DFT results

Compound & Case & Theory & Remark & E$_{ads}$ (negative for stable adsorption) [eV] \\
\hline
HCOOH on the dehydroxylated, siloxane-bridged α-quartz SiO$_2$(0001) surface & coverage 0.70 per nm², intact & RPBE-D3//r2SCAN+rVV10 & not checked against measurements & -0.32 \\